Crystal  Symmetry  Case  Method  Remark  Result
gaseous ZrI  -  name: zirconium monoiodide  ωB97M-V//ωB97X-D3(BJ)  the doublet is spin-contaminated, so the true gap may differ much; a ground state's spin is unsure  electronic energy of the doublet relative to the quartet 0.12 eV
amorphous 3:1:2 indium-gallium-zinc oxide  -  In atom (with a share of the trapped electrons; neighbours O at 2.05, 2.08, 2.27, 2.33 and 2.59 Å; nearest metal In at 2.82 Å; 3.59 Å from the defect) at interstitial H (charge -1; as a hydroxyl; nearest metals Zn at 2.2 Å, In at 2.5 Å, In at 2.7 Å, Ga at 3.3 Å and Ga at 3.3 Å)  r²SCAN  not checked against measurements; a learned potential made the glass; the structure isn't a minimum in HSE06; it may ionize in a larger cell; metals trap two of the electrons, and in HSE06 such forms are almost never as stable as charge +1; includes a lasting rearrangement of the glass; without the cell's charged background, about 0.2 eV higher per unit of positive charge; with the core hole its sign may differ  initial-state In 1s binding-energy shift (relative to its element's mean in the defect-free film) 0.32 eV; initial-state In 1s binding-energy shift (relative to the same atom without the defect) 0.69 eV
gaseous [ZnMeF]2  -  -  PBE0-D3(BJ)  -  Zn-C distance (centre to ligand) 1.920 Å; Zn-F distance (centre to ligand) 1.942 Å; intrinsic atomic orbital charge on the central Zn 1.34 e; Bader charge on the central Zn 1.10 e; distance between the two central atoms 2.974 Å
monoclinic HfO2  P21/c  interstitial C, charge -1, spin 1/2, about C1 symmetry, nucleus: Hf with 7 O at 2.05 to 2.24 Å, 4.79 Å from the atom with the most spin  HSE  this charge is never the stable one; the isotropic part lacks core polarization  principal ¹⁷⁷Hf hyperfine value (smallest in size) 9.16 MHz; principal ¹⁷⁷Hf hyperfine value (middle in size) 9.41 MHz; principal ¹⁷⁷Hf hyperfine value (largest in size) 11.9 MHz
the gas-phase reaction PMe2(NCO) → PMe2 + NCO  -  -  a collision-limit estimate on ωB97M(2)//PBE0-D3(BJ)  not checked against measurements  log10 of an upper bound on the high-pressure rate constant in s⁻¹ (200 °C) -23.9; log10 of an upper bound on the high-pressure rate constant in s⁻¹ (300 °C) -16.5; log10 of an upper bound on the high-pressure rate constant in s⁻¹ (400 °C) -11.3
tantalum nitride (TaN)  No. 187  freestanding 0.44-nm-thick (11-20)-oriented thin film, 3 atomic layers, 300 K, current along [0001]  PBEsol on rescaled r2SCAN geometries  not checked against measurements  ballistic conductance per width (Fermi level shifted by -0.2 eV) 6.28 G₀/nm; ballistic conductance per width (Fermi level shifted by -0.1 eV) 6.20 G₀/nm; ballistic conductance per width (Fermi level shifted by +0.1 eV) 6.18 G₀/nm; ballistic conductance per width (Fermi level shifted by +0.2 eV) 6.15 G₀/nm
Ta6S  No. 2  r2SCAN structure, axes a < c < b  GGA-PBEsol  -  product ρλ of resistivity and mean free path (constant mean free path, from the conductivity's mean over directions) 28.6 ×10⁻¹⁶ Ω m²
δ-Ni3Sb  -  (011) top surface, current along [100], single crystal with fully diffuse surfaces, with the a axis shorter than b  r2SCAN + a Boltzmann size-effect model  not checked against measurements; its bulk resistivity comes from a calculation that missed its lab check  thin-film resistivity at 295 K (5 nm thick) 14.5 μΩ cm; thin-film resistivity at 295 K (10 nm thick) 11.6 μΩ cm; thin-film resistivity at 295 K (20 nm thick) 10.1 μΩ cm
O interstitial in an Pt(111)/amorphous Al2O3/Pt(111) stack  -  1.2 Å from the electrode's outer plane at interface 1, 9.9×10¹³ per cm²  LAK  one site in one model; run without spin; not checked against measurements  formation energy at the electrode's Fermi level (against O2 molecules) -0.92 eV
HZO (HfZrO4)  No. 2  yttrium at the hafnium position, an ordered alloy, in the growth that favours it most, with chemical potentials relative to the elements of -8.3 eV for Y and -9.21 eV for Hf  r2SCAN with HSE06 band edges  not checked against measurements  formation energy with Fermi level at valence band top (charge +1) 1.34 eV; formation energy with Fermi level at valence band top (charge -1) 2.74 eV; formation energy with Fermi level in mid gap 0.05 eV
gas-phase ion-pair formation e⁻ + MoF5(NHMe) → MoF5⁻ + NHMe⁺ (rearranged) + e⁻  -  -  B2GP-PLYP-D3(BJ)//ωB97X-D3(BJ)  not checked against measurements  thermochemical threshold energy at 0 K 5.13 eV
Be-doped rock-salt MgO (2 Be replacing Mg in 16 formula units)  -  one quasi-random cell, (001) film at +1% biaxial strain, space group P1  GGA-PBEsol  not checked against measurements  computed band gap 4.35 eV
gaseous AuCl(PMe3)  -  name: chloro(trimethylphosphine)gold  ωB97M-V without VV10//ωB97X-D3(BJ)  not checked against measurements  mean static electronic polarizability 16.7 Å³
IGZO (InGaZnO4)  No. 10  selenium at the oxygen position, with its cations ordered, on the O site with 2 Ga + 2 Zn neighbours at a mean 2.03 Å, net spin 1 μB at charge +3 and 0 μB at charge +2, in a metastable form at charge +3  DD-r2SCAN  one charge is never the lowest (negative U)  mass-weighted displacement ΔQ between the charge states (+3/+2) 5.05 amu^½ Å; largest displacement of an atom between the charge states (+3/+2) 0.28 Å
vapor-phase dissociation of [CuCl]2 to two CuCl molecules  -  -  r2SCAN-D4//ωB97X-D3(BJ)  not checked against measurements  bond dissociation energy at 0 K 2.38 eV
amorphous gallium zinc oxide with an atomic Ga:Zn ratio of 1:5  -  Zn atom (bonded to 4 O; 3.25 Å from the defect) at an O vacancy holding one H (charge -1; as H on metal; the missing O was bonded to 1 Ga and 3 Zn; nearest metals Zn at 1.4 Å, Zn at 1.9 Å, Zn at 2.0 Å, Ga at 2.3 Å and Zn at 3.3 Å)  LAK on r2SCAN geometries  such values missed their lab check; a learned potential made the glass; it may ionize in a larger cell; metals trap two of the electrons, and in HSE06 such forms are almost never as stable as charge +1  quadrupole coupling C_Q of ⁶⁷Zn 30.0 MHz
diamond cubic silicon  -  magnesium in an interstitial position, in its lowest form at each charge  HSE  unreliable, as a carrier is only weakly bound  transition level above the valence band top at a hydrostatic volume change of +1.5% (+1/0) 1.162 eV
Bi_Te point defect in suspended monolayer 2H-MoTe2  -  -  dielectric-dependent range-separated hybrid r2SCAN  such values missed their lab check  transition level above valence band (+1/0) 0.21 eV; transition level below conduction band (+1/0) 1.69 eV; transition level relative to the vacuum level (+1/0) -5.19 eV; transition level above valence band (0/-1) 0.82 eV; transition level below conduction band (0/-1) 1.08 eV; transition level relative to the vacuum level (0/-1) -4.58 eV
the gas-phase dissociation AuMe(PF3)⁻ → Au(PF3)⁻ + CH3  -  -  ωB97M-V//ωB97X-D3(BJ)  not checked against measurements  dissociation energy at 0 K 1.88 eV
O at an interstitial site in amorphous Ga-Zn oxide (Ga:Zn = 1:2 at. ratio)  -  at a site where it rests at charge 0 as a peroxide ion, with O bonded to Ga at 1.95 Å, Zn at 2.07 Å, Zn at 2.25 Å, and O bonded to Zn at 2.07 Å, Zn at 2.09 Å  HISS  a learned potential made the glass; not checked against measurements, and a related check on crystals missed; one site in one model  transition level below conduction band (0/-2) 2.01 eV; transition level above valence band (0/-2) 1.66 eV
Ta_Ir in IrSi(011) (Si-terminated, site depth 0.8 Å)  -  axes b < a < c  RPBE on rescaled rev-vdW-DF2 geometries  the same calculation in rev-vdW-DF2 missed its lab check on pure metals  substitution energy (Ta taken from solid Ta, Ir returned to solid Ir) 1.08 eV; segregation energy (from the like site 3.5 Å deep, negative if this site is favored) 0.32 eV
SiMe2(NMe2)2 adsorbed on hydroxylated α-Al2O3(0001), with 15.3 bridging OH per nm²  -  coverage 0.73 per nm², intact  r2SCAN+rVV10  -  shortest hydrogen bond (O-H···N, from the surface's H to the acceptor) 2.02 Å; largest change in Si-N bond length on adsorption 0.027 Å; largest change in C-N bond length on adsorption 0.015 Å; largest change in C-H bond length on adsorption 0.013 Å
(Al, Ta) co-doped monoclinic ZrO2 (P21/c) with 12.5% Al and 12.5% Ta on the cation sites  -  stress-free, one quasi-random Zr24Al4Ta4O64 cell  HSE  not checked against measurements  shortest edge of the pseudocubic cell 5.080 Å; middle edge of the pseudocubic cell 5.087 Å; longest edge of the pseudocubic cell 5.311 Å
gaseous CHI3⁻  -  doublet, anion of: triiodomethane  ωB97X-D3(BJ)  -  Hirshfeld charge on the C atom -0.21 e; Hirshfeld charge on the H atom 0.03 e; least positive Hirshfeld charge on one I atom -0.54 e; most positive Hirshfeld charge on one I atom -0.14 e; Hirshfeld spin population on the C atom 0.40; Hirshfeld spin population on the H atom 0.02